Formula & Symmetry & Case & Theory & Calculated min. direct gap [eV] \\
\hline
Na$_{3}$LiS$_{4}$ & P$\bar{3}$m1 & -1.2% biaxial strain parallel to (0001) & HSE06@PBE & 2.352 \\